Computed values

Ge3S5Te (space group P31m, #157); vdW-DF3-opt1; energy of formation -0.24 eV per atom
Zr3Se4Te2 (space group P-3m1, #164); rev-vdW-DF2; energy of formation -1.26 eV per atom
Al4NP3 (space group Amm2, #38); WC (remark: doubtful: it includes the strain energy of another functional's geometry); energy of formation -0.61 eV per atom
ordered Mg0.5Hg0.5Se (space group Pmn21, #31); DFT-PBEsol; energy of formation -0.66 eV per atom